Calculated properties

According to HISS, V_O near the a-Al₂O₃/β-Ga₂O₃(-201) interface (0.8 Å into the β-Ga2O3 from interface 2, at a site bonded to 3 Ga) (remark: one site in one model; shallow levels aren't counted; includes a wider rearrangement of the stack) has a stable charge with the Fermi level at the VBM of β-Ga2O3 of 2 e and a stable charge with the Fermi level at the CBM of β-Ga2O3 of 0.00 e. At the PBE0-D3(BJ) level, gaseous GeH3(OtBu) shows an electric dipole moment of 1.14 D, a highest occupied molecular orbital (HOMO) energy of -7.57 eV, a calculated HOMO/LUMO gap, ΔE_H-L of 7.33 eV, a zero-point correction of 391.7 kJ mol⁻¹, a S°(298 K) of 387 J/(mol K) and a harmonic wavenumber of the strongest infrared band of 2132 cm⁻¹. According to ωB97M-V//ωB97X-D3(BJ), the process e⁻ + HfCl₂(NH₂) → HfCl₂⁻ + NH₂ (DEA, gas phase) (remark: not checked against measurements) has a thermochemical threshold at 0 K of 3.17 eV. According to r2SCAN+rVV10, a short-circuited TiN(111)/Hf₀.₅Zr₀.₅O₂(001)/TiN(111) capacitor with a polar Pca2_1 film and Ti-terminated electrodes (8 cation planes thick, ordered alloy, rock-salt TiN strained to fit the film, abrupt single-domain model, polarization counted from cubic fluorite, with Ti in place of all the outermost cations at its top interface, polarized toward the top interface, at the interface that the polarization points away from) (remark: not checked against measurements; the film became distorted at an interface) has an interlayer spacing between the last cation layer of the film and the first electrode layer of 2.77 Å, a first-layer buckling of the electrode of 0.17 Å, a σ_Bader (electrode half next to the interface) of 6.13 e/nm², a mean Bader charge q_Bader of the film's outermost O of -1.40 e and a maximum height of the film's O atoms above its outermost cation plane of 1.67 Å. According to PBEsol at r2SCAN's lattice, the carbon–scandium complex (C_O–Sc_Hf) in monoclinic HfO₂ [P2₁/c, No. 14] (q = +2, 3-coordinate O site, point group C1) has a defect bond length d_C-O (shortest) of 1.367 Å. According to ωB97M-V//ωB97X-D3(BJ), the gas-phase dissociation SOCl2⁺ → SOCl + Cl⁺ (remark: not checked against measurements) has a 0 K dissociation energy of 4.43 eV. At the RPBE//rev-vdW-DF2 level, the reaction ring-C6* → chain-C6* on Al/Ni-terminated NiAl(110) (chain-C6: a chain of bare carbon atoms, ring-C6: a ring of bare carbon atoms) shows an activation barrier relative to the adsorbed reactant of 0.56 eV. According to DFT (LDA), the anatase phase of TiO₂ ((001) film strained 50% of the way to the lattice of SrVO3, space group I41/amd, the ideal anatase cell's axes a ≤ b, single domain at 0 K and fixed strain) (remark: the same calculation in r2SCAN+rVV10 missed its lab check) has a Tr(ε_static)/3 of 48.2, a static dielectric constant perpendicular to the film of 27.3, a static dielectric constant ε_0 in the a direction of 58.6, a b-axis static dielectric constant of 58.6 and a static dielectric tensor component ε_cc of 27.3. According to a collision-limit estimate on ωB97M(2)//PBE0-D3(BJ), the gas-phase reaction Cr(CO)5 → Cr(CO)4 + CO (remark: not checked against measurements) has an upper bound on log10(k∞/s⁻¹) at 200 °C of -0.5, an upper bound on log10(k∞/s⁻¹) at 300 °C of 2.8 and an upper bound on log10(k∞/s⁻¹) at 400 °C of 5.1. According to ωB97M-V//ωB97X-D3(BJ), the gas-phase ion-pair formation e⁻ + HfPhCl3 → HfCl3⁺ + Ph⁻ + e⁻ (remark: not checked against measurements) has a thermochemical threshold at 0 K of 10.51 eV. At the DFT (r2SCAN) level, an O atom (bonded to 4 In; 3.60 Å from the defect) at interstitial H (charge -1; as a hydroxyl; nearest metals Zn at 2.6 Å, In at 2.7 Å, In at 2.8 Å, Zn at 2.9 Å and Zn at 2.9 Å) in amorphous In-Zn oxide (In:Zn = 1:3) (remark: not checked against measurements; a learned potential made the glass; it may ionize in a larger cell; metals trap two of the electrons, and in HSE06 such forms are almost never as stable as charge +1; without the cell's charged background, about 0.2 eV higher per unit of positive charge; with the core hole its sign may differ) shows an initial-state oxygen 1s core-electron binding energy minus its mean value in the film without defects of 0.12 eV and an initial-state O 1s core-level binding energy shift relative to the same atom in the defect-free structure of 0.09 eV. At the harmonic transition-state theory on rev-vdW-DF2 level, SiH₂OC(CF₃)(CHC(CF₃)(O))* → hfac* + SiH₂* on Ru(0001) (hfac: hexafluoroacetylacetonate) (remark: this method missed its lab check on barriers) shows a log10(k_f/s⁻¹) at 200 °C of 9.1, a log10(k_f/s⁻¹) at 300 °C of 9.9, a log10(k_f/s⁻¹) at 400 °C of 10.4 and a log10 of the reverse rate constant in s⁻¹ at 300 °C, per site at unit coverages of 9.0. According to ωB97M-V//ωB97X-D3(BJ), the gas-phase dissociative ionization e⁻ + PH2(vinyl) → PH(vinyl) + H⁺ + 2 e⁻ (remark: not checked against measurements) has a thermochemical threshold at 0 K of 16.70 eV. According to ωB97M-V/SMD//B3LYP-D4, the hydrolysis of the Ge-Ge bond in Ge(GeH₃)₂F-GeH₃ (a cluster model of germanium) in aqueous solution (neat H₂O, direct path not via an adduct, 3 added explicit H₂O) (remark: this method missed its lab check) has an electronic energy ΔE of the prereaction complex referenced to the free reactants of -31.4 kJ mol⁻¹, an electronic energy of the transition state relative to the separated reactants (Ge-O forms, Ge-Ge breaks and H transfer) of 112.9 kJ/mol and a product complex (PC) electronic energy relative to infinitely separated reactants of -27.9 kJ mol⁻¹. According to DFT (r2SCAN), a near-interface Ga dangling bond with three N back-bonds at Si₃N₄ on both polar faces of GaN (0.6 Å into the GaN from interface 1, the Ga face, (0001), of GaN against Si3N4, total charge 0, reaction: Ga-H + HF → Ga-F + H2) (remark: one path at one site in one model; not checked against measurements) has an E_IS − [E(neutral passivated site) + E(HF, gas)] of 1.57 eV, a ΔE of the final state (reference: passivated site alone at q = 0 and free HF) of 0.68 eV and an E(separated products) − E(separated reactants) of -1.46 eV. At the LAK ΔSCF on r2SCAN geometries level, an O atom (neighbours In at 2.15 Å (which has 5 O), In at 2.25 Å (6 O), In at 2.27 Å (6 O), In at 2.52 Å (6 O); 2.76 Å from the defect) at interstitial H (charge -1; as H on metal; nearest metals Zn at 1.7 Å, In at 1.9 Å, In at 3.0 Å, In at 3.3 Å and Ga at 3.4 Å) in amorphous In-Ga-Zn-O (In:Ga:Zn = 3:1:1) (remark: not checked against measurements; a learned potential made the glass; usually not the lowest form at this charge; without the cell's charged background, about 0.2 eV higher per unit of positive charge) shows an O 1s binding energy relative to the average for oxygen in the defect-free film of -0.91 eV.